Formula	Symmetry	Case	Method	Remark	Result
YKTe4	P4/nbm	-	PET-OMat-S (machine-learned potential)	-	volume per atom 35.1 Å3/atom
HgSn2Pb3Te6	P-1	substitutional Bi on the Te site (next to 3 Pb and 3 Sn), 1 in 18	LDA	doubtful: it includes the strain energy of another functional's geometry	substitutional energy 1.07 eV